Calculated properties

SrPtSi [P2₁3] (crystal structure from r2SCAN) was studied in r2SCAN + spin-orbit coupling + Boltzmann transport with a constant mean free path (remark: not checked against measurements), where its orbital contribution to the transverse MR ratio (3-axis avg., B·λ = 100 T·nm) equals 1.2 %, its orbital contribution to the transverse MR ratio (3-axis avg., B·λ = 1000 T·nm) equals 45 %, its ordinary (orbital) longitudinal magnetoresistance averaged over three axes at a field–mean-free-path product of 100 T nm equals 0.43 % and its ordinary (orbital) longitudinal magnetoresistance averaged over three axes at a field–mean-free-path product of 1000 T nm equals 6.8 %.
HfCo2Si2 [I4/mmm] (r2SCAN structure) was studied in r2SCAN + spin-orbit coupling + Boltzmann transport with a constant mean free path (remark: not checked against measurements), where its orbital contribution to the transverse MR ratio (3-axis avg., B·λ = 100 T·nm) equals 0.73 %, its orbital contribution to the transverse MR ratio (3-axis avg., B·λ = 1000 T·nm) equals 29 %, its ordinary (orbital) longitudinal magnetoresistance averaged over three axes at a field–mean-free-path product of 100 T nm equals 0.25 % and its ordinary (orbital) longitudinal magnetoresistance averaged over three axes at a field–mean-free-path product of 1000 T nm equals 8.3 %.
Within r2SCAN + Boltzmann transport with a constant mean free path, YPtGe [Pnma] (geometry optimized at the r²SCAN level, axis convention b < a < c) (remark: not checked against measurements) is found to have an orbital contribution to the transverse MR ratio (3-axis avg., B·λ = 100 T·nm) of 2.3 %, an orbital contribution to the transverse MR ratio (3-axis avg., B·λ = 1000 T·nm) of 50 %, an ordinary (orbital) longitudinal magnetoresistance averaged over three axes at a field–mean-free-path product of 100 T nm of 1.3 % and an ordinary (orbital) longitudinal magnetoresistance averaged over three axes at a field–mean-free-path product of 1000 T nm of 24 %.
Within HSE06 + Boltzmann transport with a constant mean free path, CaRhSn₂ [Cmcm] (r²SCAN meta-GGA geometry, axes labelled b, c, a from longest to shortest) (remark: not checked against measurements) is found to have an orbital contribution to the transverse MR ratio (3-axis avg., B·λ = 100 T·nm) of 2.1 %, an orbital contribution to the transverse MR ratio (3-axis avg., B·λ = 1000 T·nm) of 37 %, an ordinary (orbital) longitudinal magnetoresistance averaged over three axes at a field–mean-free-path product of 100 T nm of 0.71 % and an ordinary (orbital) longitudinal magnetoresistance averaged over three axes at a field–mean-free-path product of 1000 T nm of 12 %.